r2SCAN gives an In atom (bonded to 5 O; 3.63 Å from the defect) at an O vacancy holding one H (charge -1; as H on metal; the missing O was bonded to 1 In and 2 Ga; nearest metals Ga at 1.6 Å, In at 1.6 Å, Ga at 2.2 Å, In at 3.1 Å and Ga at 3.6 Å) in non-crystalline InGaZnO₄ formed by cooling at 3 kelvin per picosecond (remark: not checked against measurements; a learned potential made the glass; metals trap two of the electrons, and in HSE06 such forms are almost never as stable as charge +1; without the cell's charged background, about 0.2 eV higher per unit of positive charge; with the core hole its sign may differ) an In 1s BE shift (initial state only) vs. mean In BE of the defect-free film of -0.02 eV and an In 1s binding energy shift in the initial-state approximation, relative to the same atom without the defect of 0.06 eV.